DFT results

- zinc-blende InP (space group F-43m), Mg on In's site next to P on In's site, charge 0, spin 1/2, about C1 symmetry, nucleus: P with 3 In at 2.56 to 2.57 Å and 1 P at 2.64 Å, with the most spin: HSE06 hybrid DFT (remark: the isotropic part lacks core polarization) A_iso(³¹P) 791 MHz, ³¹P anisotropic hyperfine coupling constant b (A∥ = a + 2b) 110 MHz